AlCSm3 (space group No. 221) was studied in r2SCAN meta-GGA, where its energy above the convex hull equals 0.0 meV/atom.
P63/mmc AuSn(0001) on P6222 NbGe2(0001) was studied in r2SCAN+rVV10 (remark: the work of separation and contact potential missed their lab checks), where its ideal work of separation equals 1.86 J m-2 and its work function of AuSn minus that of NbGe2 equals -0.27 eV.
CaCuGeO4·H2O (space group No. 14) (T = 600 K) was studied in r2SCAN meta-GGA, where its four-phonon percentage of the total scattering rate of heat-carrying phonons equals 8.
The O self-interstitial in tetragonal scheelite BiO4V (under the most favorable growth conditions for the defect) was studied in r2SCAN with HSE06 band edges (remark: further charges may be stable), where its E_form (E_F at midgap) equals 2.51 eV.
Within r2SCAN with HSE06 band edges, a substitutional Ta impurity at the W site in Li4O5W (space group No. 2) (under the most favorable growth conditions for the defect) is found to have an E_form (E_F at midgap) of 0.18 eV.
I4/mmm Ba2ZrS4 (001) grown on I23 Bi12GeO20 (100) was studied in r2SCAN+rVV10 with HSE06 band edges (remark: this method missed its lab check), where its E_c(Ba2ZrS4) - E_c(Bi12GeO20) equals -0.89 eV.
The 197Au Mössbauer spectrum of Ca2Au4Al5 (space group Fmmm) was studied in r2SCAN meta-GGA, where its Mössbauer quadrupole splitting of gold equals -2.28 mm/s, its principal component of the electric field gradient at the gold site equals -21.4 ×10²¹ V/m² and its Au-site field-gradient asymmetry parameter equals 0.19.
Within HSE06 with spin–orbit coupling, Ti3Pt4Sb4 (space group I-42m) is found to have an intrinsic electrical conductivity in the a direction divided by the relaxation time at 600 K of 1.8e-05 ×10¹⁸ per Ω m s, an intrinsic electrical conductivity in the a direction divided by the relaxation time at 900 K of 0.0029 ×10¹⁸ per Ω m s, a ratio of c-axis electrical conductivity to relaxation time at 600 K without doping of 1.5e-05 ×10¹⁸ per Ω m s and a ratio of c-axis electrical conductivity to relaxation time at 900 K without doping of 0.0024 ×10¹⁸ per Ω m s.
The Mo self-interstitial in Mg3MoN4 (space group No. 31) was studied in r2SCAN with HSE06 band edges (remark: further charges may be stable), where its (3+/4+) transition level above the valence band equals 1.17 eV, its (3+/4+) transition level below the conduction band equals 3.08 eV, its (2+/3+) triple donor level above the valence band equals 1.63 eV and its (2+/3+) triple donor level below the conduction band equals 2.62 eV.
CoHfMoTi (space group No. 216) was studied in r2SCAN with spin–orbit coupling, where its orbital moment μ_L of Ti with magnetisation parallel to [1 −1 1] equals -0.016 μ_B, its orbital moment μ_L of Mo with magnetisation parallel to [1 −1 1] equals 0.003 μ_B, its orbital moment μ_L of Co with magnetisation parallel to [1 −1 1] equals 0.044 μ_B, its orbital moment μ_L of Ti with magnetisation parallel to [110] equals -0.006 μ_B, its orbital moment μ_L of Mo with magnetisation parallel to [110] equals 0.001 μ_B and its orbital moment μ_L of Co with magnetisation parallel to [110] equals 0.045 μ_B.
Within r2SCAN with HSE06 band edges, W on Nb's site in Nb2O2(SO4)3 (space group Pna21) (site 4a at 0.06 0.12 0) is found to have a zero-phonon line (ZPL) for hole capture at q = 0 of 3.06 eV, a d_FC (hole capture, initial charge state 0) of 1.09 eV, an average phonon energy ⟨ħω⟩ for hole trapping at a defect of charge 0 of 101 meV, a lower bound on the Huang–Rhys factor S for hole capture in charge state 0 of 10.8, a classical hole capture barrier (q = 0) of 0.89 eV and a peak photon energy emitted if hole capture by the 0 charge state is radiative of 1.97 eV.
Li4SnRuO6 (space group C2) was studied in r2SCAN shifted to the HSE06 gap, where its α_direct at λ = 589 nm equals 4.2 per μm.
Within r2SCAN meta-GGA, IrNi9Ta2 (space group No. 2) is found to have a Ta-site field-gradient asymmetry parameter of 1, a principal component of the electric field gradient at the iridium site of 13.3 ×10²¹ V/m² and an Ir-site field-gradient asymmetry parameter of 0.20.
AsCaMn2N (space group No. 63) was studied in r2SCAN with spin–orbit coupling, where its MAE/V equals 0.47 MJ/m³ and its magnetocrystalline anisotropy (MCA) equals 0.12 meV per magnetic atom.
Within r2SCAN meta-GGA, Au3In2MgY3 (space group No. 38) is found to have a Mg-site field-gradient asymmetry parameter of 0.04.
Within r2SCAN+rVV10 shifted to the HSE06 gap, AuCsPaS3 (space group No. 63) is found to have a calculated E_onset − E_g of 0.04 eV, a direct absorption edge (α = 10 μm⁻¹) of 4.30 eV, an α_direct at λ = 589 nm of 0.00 per μm and a limiting efficiency of a 0.5-micrometre-thick solar cell based on the direct absorption spectrum of 12.0 %.
Within r2SCAN+rVV10, AgBa3S9U2 (space group No. 156) is found to have a magnetization M of 0.00 μ_B/atom.
Within r2SCAN with spin–orbit coupling, NiS4V2 (space group No. 12) is found to have a MAE/V of 0.16 MJ/m³, a magnetocrystalline anisotropy (MCA) of 0.036 meV per magnetic atom, a μ₀H_a of 1.9 T, a κ (magnetic hardness) of 2.14 and a BH_max limit of 9 kJ/m³.
Ag2S2Se2SnSr (space group No. 5) was studied in r2SCAN+rVV10, where its one-dimensional rms displacement of Ag atoms at 298 K equals 0.166 angstrom, its one-dimensional rms displacement of Sr atoms at 298 K equals 0.141 angstrom, its one-dimensional rms displacement of Sn atoms at 298 K equals 0.109 angstrom, its one-dimensional rms displacement of Se atoms at 298 K equals 0.122 angstrom and its one-dimensional rms displacement of S atoms at 298 K equals 0.127 angstrom.
Cl14Co3K6 (space group No. 1) was studied in r2SCAN+U+rVV10, where its magnetization M equals 0.22 μ_B/atom.
FeGaNi4 (space group No. 12) was studied in r2SCAN with spin–orbit coupling, where its MAE/V equals 0.0066 MJ/m³ and its magnetocrystalline anisotropy (MCA) equals 0.0009 meV per magnetic atom.
C14H14Br4Hg2S2 (space group No. 15) was studied in r2SCAN+rVV10, where its principal component of the electric field gradient at the mercury site equals -38.0 ×10²¹ V/m², its Hg-site field-gradient asymmetry parameter equals 0.56, its absolute value of eQV_zz/h at the mercury nucleus equals 355 MHz and its maximum mercury nuclear quadrupole resonance (NQR) frequency equals 187 MHz.
Co2Sc2Zr (space group No. 127) was studied in r2SCAN with spin–orbit coupling, where its orbital moment μ_L of Sc with magnetisation parallel to [1 −1 0] equals -0.005 μ_B.
Within r2SCAN meta-GGA, B3Co7Tb2 (space group No. 191) is found to have a ρλ along the worst axis of 31.1 ×10⁻¹⁶ Ω m² and a spin polarization of the current of 23 %.